r2SCAN+rVV10 predicts that ZrCl3 (P63/mcm) has a wavelength of the reflectance dip of 450 nm and a R_min at the reflectivity dip of 8 %.